Simulation summary

Compound, Case, Theory, Remark, Result
amorphous InGaZnO_x (In/Ga/Zn molar ratio 1/3/2), "O atom (bonded to 2 Ga and 2 Zn; 2.07 Å from the defect) at interstitial H (charge +1; as a hydroxyl; nearest metals Zn at 2.4 Å, Zn at 2.5 Å, Ga at 2.6 Å, Zn at 2.7 Å and In at 2.7 Å)", r2SCAN, such values missed their lab check; a learned potential made the glass, ¹⁷O quadrupole coupling constant (C_Q) 3.10 MHz; ηQ 0.76
amorphous InGaZnO_x (In/Ga/Zn molar ratio 2/1/1), "O atom (bonded to 2 In and 1 Ga; 3.22 Å from the defect) at an O vacancy (charge +2; the missing O was bonded to 1 In and 2 Ga; nearest metals In at 2.0 Å, Ga at 2.6 Å, Ga at 2.7 Å, Zn at 3.1 Å and Zn at 3.3 Å)", LAK on r2SCAN geometries, such values missed their lab check; a learned potential made the glass, ¹⁷O quadrupole coupling constant (C_Q) 5.69 MHz
amorphous InGaZnO_x (In/Ga/Zn molar ratio 1/3/6), "O atom (bonded to 3 Zn; 2.74 Å from the defect) at an O vacancy holding one H (charge -1; as H on metal; the missing O was bonded to 1 Ga and 3 Zn; nearest metals Ga at 1.7 Å, Zn at 2.0 Å, Zn at 2.7 Å, Zn at 3.1 Å and Zn at 3.2 Å)", LAK on r2SCAN geometries, "such values missed their lab check; a learned potential made the glass; it may ionize in a larger cell; metals trap two of the electrons, and in HSE06 such forms are almost never as stable as charge +1", ¹⁷O quadrupole coupling constant (C_Q) 3.34 MHz
"InGaZnO4 (amorphous, quench rate = 270 K/ps)", "O atom (bonded to 3 In and 1 Zn; 3.00 Å from the defect) at an O vacancy (charge +2; the missing O was bonded to 1 In, 1 Ga and 1 Zn; nearest metals Zn at 2.1 Å, In at 2.5 Å, Ga at 3.0 Å, Ga at 3.1 Å and Ga at 3.5 Å)", LAK on r2SCAN geometries, such values missed their lab check; a learned potential made the glass, ¹⁷O quadrupole coupling constant (C_Q) 1.91 MHz
amorphous InGaZnO_x (In/Ga/Zn molar ratio 2/2/1), "O atom (bonded to 2 In, 1 Ga and 1 Zn; 2.45 Å from the defect) at interstitial H (charge -1; as H on metal; nearest metals Ga at 1.8 Å, In at 2.0 Å, In at 2.7 Å, In at 3.0 Å and Ga at 3.0 Å)", LAK on r2SCAN geometries, "such values missed their lab check; a learned potential made the glass; usually not the lowest form at this charge; the sign means little, as η is near 1", ¹⁷O quadrupole coupling constant (C_Q) -1.44 MHz
amorphous InGaZnO_x (In/Ga/Zn molar ratio 3/1/1), "O atom (bonded to 2 In and 1 Ga; 3.83 Å from the defect) at interstitial H (charge +1; as a hydroxyl; nearest metals Ga at 2.6 Å, In at 2.6 Å, In at 2.6 Å, In at 3.0 Å and Zn at 3.2 Å)", LAK on r2SCAN geometries, such values missed their lab check; a learned potential made the glass, ¹⁷O quadrupole coupling constant (C_Q) -2.94 MHz
amorphous InGaZnO_x (In/Ga/Zn molar ratio 2/1/2), "O atom (bonded to 3 In; 2.91 Å from the defect) at an O vacancy holding one H (charge -1; as H on metal; the missing O was bonded to 3 In and 1 Ga; nearest metals Ga at 1.6 Å, In at 2.2 Å, In at 2.4 Å, In at 2.5 Å and Ga at 3.4 Å)", LAK on r2SCAN geometries, "such values missed their lab check; a learned potential made the glass; the structure isn't a minimum in HSE06; it may ionize in a larger cell; metals trap two of the electrons, and in HSE06 such forms are almost never as stable as charge +1", ¹⁷O quadrupole coupling constant (C_Q) 5.54 MHz
amorphous oxide of In and Zn in the atomic ratio 1:1, "O atom (bonded to 3 In and 1 Zn at 2.03 to 2.27 Å), undefected host, quenched structure no. 1", HSE06 on r2SCAN geometries, such values missed their lab check; a learned potential made the glass, ¹⁷O quadrupole coupling constant (C_Q) -2.30 MHz